First-principles data

Crystal  Symmetry  Functional  Result  experiment
iron(II) molybdate  #109  r²SCAN+U  largest atomic moment 3.92 μB; magnetisation 0.00 T; lead of parallel spins over the best other order -23 meV per magnetic atom  -
lithium hexafluoroplatinate(IV)  #136  r²SCAN+rVV10  density 5.62 g/cm³; energy above competing phases -112 meV/atom; cohesive energy 4.00 eV/atom  Li2PtF6 (Na2SnF6 type, P21/c): density = 5.33 g/cm³ (direct density measurement)